Calculated properties

activated complex through which Ni(CH$_{2}$CHCH$_{2}$)$_{2}$ and GeH$_{4}$ exchange ligands in the gas phase to form NiH(CH$_{2}$CHCH$_{2}$) and GeH$_{3}$CH$_{2}$CHCH$_{2}$, singlet-state reaction / ωB97X-D3(BJ) / Ge-C distance (forming bond): 2.19 Å / Ge-C Mayer bond order (forming bond): 0.67